First-principles data

amorphous SiO2 with 4.1 OH per nm², bis(acetylacetonato)dicarbonylruthenium adsorbed on a full inhibitor layer of bis(dimethylamino)dimethylsilane (bound by SiMe2(NMe2)2 + H* → SiC4H12N* + C2H7N; 2.1 per nm²), 1.45 nm² cell, gas at 10 Pa
functional: transition-state theory on optB88-vdW//r2SCAN+rVV10
remark: not checked against measurements; one patch of a glass that a learned potential made; the slab has a lower form; with estimated vibrations
log10 θ_mol,eq (fractional, non-reactive) at 250 °C: -5.1